First-principles data

InHfIr2 [I4/mmm, no. 139] by r2SCAN -> In quadrupolar coupling constant C_Q (absolute value) 22.3 MHz, highest nuclear quadrupole resonance frequency of indium 3.71 MHz